We ran LDA on InAuRh$_2$ [P4/mmm, No. 123] (remark: doubtful: it includes the strain energy of another functional's geometry) and found that its formation energy is -0.12 eV/atom.

We ran r²SCAN+SOC on Ga3Al2N3P2 [R3m] (remark: doubtful: it includes the strain energy of another functional's geometry) and found that its formation energy is -0.53 eV/atom.